When AmAgZnP2 [#156] is calculated with DFT (r2SCAN), the colour parameter L* is 65, the a* (CIELAB colour) is -4, the CIELAB yellow-blue coordinate b* is -2 and the chroma in the CIE L*a*b* colour space is 4.
We ran DFT (r2SCAN) on Pt8Cu2Sn [#12] and found that its density of states at the Fermi energy including spin-orbit interaction is 0.71 per eV per atom.
When SrZn4Sn3 [#123] is calculated with DFT (r2SCAN), the bandgap calculated with spin–orbit coupling (SOC) is 0.00 eV.
When hexagonal MnFeP is calculated with DFT (r2SCAN), the shear modulus G is 111 GPa, the elastic modulus is 278 GPa, the Poisson ratio is 0.26, the crystal density is 6.83 g cm⁻³, the bulk modulus is 189 GPa and the universal anisotropy index A^U is 0.19.
We ran DFT (r2SCAN) on LiCaGdSe3 [#12] and found that its me* is 0.43 m0.
We ran DFT (r2SCAN) on NaBeF3 (sodium trifluoroberyllate) [#15] and found that its EFG tensor eigenvalue Vzz for Be is -0.39 ×10²¹ V/m², its (Vxx − Vyy)/Vzz at the Be site is 0.63, its absolute value of eQV_zz/h at the beryllium nucleus is 0.501 MHz and its Be NQR frequency ν_NQR (highest line) is 0.267 MHz.
We ran DFT (r2SCAN) on LaPtGa2Al4 [#123] and found that its absolute value of eQV_zz/h at the gallium nucleus is 4.03 MHz, its Ga NQR frequency ν_NQR (highest line) is 2.02 MHz, its EFG tensor eigenvalue Vzz for Al is 2.61 ×10²¹ V/m², its (Vxx − Vyy)/Vzz at the Al site is 0.34, its absolute value of eQV_zz/h at the aluminum nucleus is 9.26 MHz and its Al NQR frequency ν_NQR (highest line) is 2.72 MHz.
We ran DFT (r2SCAN) on V5WMo4 [#123] and found that its real part of the dielectric function at 633 nm is -0.60 and its Im(ε) at 633 nm is 27.
When TiPtCu [#63] is calculated with DFT (r2SCAN), the 3d-projected local density of states at the Fermi level per eV per titanium atom is 1.23, the 5d-projected local density of states at the Fermi level per eV per platinum atom is 0.20 and the 3d-projected local density of states at the Fermi level per eV per copper atom is 0.10.
When AgSc2S4 [Fd-3m] is calculated with DFT (r2SCAN), the plasma energy ħω_p is 2.58 eV, the RMS Fermi velocity is 3.67 ×10⁵ m/s and the ρλ is 28.2 ×10⁻¹⁶ Ω m².
When Zn4GaAl7 [#164] is calculated with DFT (r2SCAN), the volume-normalised absorption cross-section of a small spherical particle in water over 400–700 nm is 3.5 μm²/μm³ and the volume-normalised absorption cross-section of a small spherical particle in water over 700–1350 nm is 1.0 μm²/μm³.
We ran hybrid DFT (HSE06) on FeIBr [P-1] and found that its max. abs. magnetic moment per Fe atom (within atomic spheres) is 3.54 μ_B.